DFT results

We ran GGA-PBEsol on Sc2TaNbO8 (C2) and found that its transverse speed of sound in a polycrystal is 3.144 km/s and its elastic Debye temperature is 474.7 K. We ran r2SCAN+rVV10 on intermetallic HgNi (Pm-3m) (on the lattice of AuNi) and found that its theoretical band gap is 0.00 eV. When stannite-type Cu2HgSe4Sn (+1% uniaxial strain along [110]) is calculated with r²SCAN, the energy relative to the unstrained cell is 0.458 meV/atom and the uniaxial stress, positive in tension is 0.604 GPa. We ran rVV10 on BiSSb3Te5 (Pm) (remark: doubtful: differences from other cells or methods may come from unequal k-meshes, smearings or other settings; without LO-TO splitting) and found that its highest zone-center phonon frequency is 165 cm⁻¹. We ran r²SCAN on intermetallic YCoAl2 (Cmcm) (+0.5% uniaxial strain along [100]) and found that its longest distance from Al to its first shell of neighbours is 2.768 Å and its mean transverse strain is -0.171 %. When YAl3O6 (R3) (+1.5% uniaxial strain along [0001]) is calculated with r²SCAN, the volume is 9.7 Å³ per atom. When intermetallic Ti2Cu (I4/mmm) is calculated with r²SCAN, the resistivity at 300 K is 26.0 μΩ cm. We ran PET-MAD-S 1.6+D3(BJ) (machine-learned potential) on In2GaSb3 (indium gallium antimonide) (P3m1) (remark: without LO-TO splitting) and found that its highest zone-center phonon frequency is 212 cm⁻¹. When KY2NbO6 (potassium yttrium niobium oxide) (C2/m) is calculated with MGGAC, the theoretical band gap is 4.46 eV. When BaBeHP (P3m1) is calculated with MACE-MPA-0 (machine-learned potential) (remark: without LO-TO splitting), the highest zone-center phonon frequency is 1375 cm⁻¹. We ran PET-OMat-S (machine-learned potential) on Ni3Ag3O4 (nickel silver oxide) (R-3m) and found that its elastic constant C11 is 51.71 GPa, its elastic constant C12 is 34.99 GPa, its elastic constant C13 is 19.80 GPa, its elastic constant C33 is 39.94 GPa and its elastic constant C44 is -0.26 GPa. When SiSn (P-6m2) (-1% biaxial strain in the (0001) plane) is calculated with HSE, the theoretical band gap is 0.72 eV. We ran r2SCAN+SOC on Al4NP2Sb (P-4m2) (+1.6% biaxial strain in the (110) plane, other dimensions held) and found that its theoretical band gap is 0.49 eV. We ran LDA on PdNiCuSi (palladium nickel copper silicide) (I-4m2) (on the lattice of PdNiCuGa) and found that its net magnetic moment is 0.00 μB per atom. We ran HISS on CdS3Te2Zn4 (R3m) and found that its theoretical smallest direct gap is 1.679 eV, its hole mass (harmonic mean over directions) is 0.319 m_e, its shear modulus (Hill average) is 27.44 GPa, its Young's modulus (Hill average) is 71.84 GPa, its elastic constant C11 is 100.4 GPa and its elastic constant C12 is 45.47 GPa. We ran r²SCAN on CsIS2O (Cm) and found that its mean electronic relative permittivity is 4.255 and its long-wavelength refractive index (mean over directions) is 2.063.